r2SCAN meta-GGA predicts that Na6MgSeS3 (space group #186) (species: Na) has an energy to give off solid Na of 1.8 eV per Na atom and a weight loss as sodium in the first decomposition step of 6.8 %.
r2SCAN+rVV10 gives Na2Ba2OTe2 (space group #139) (species: Na) an energy to give off solid Na of 1.24 eV per Na atom and a weight loss as sodium in the first decomposition step of 5.2 %.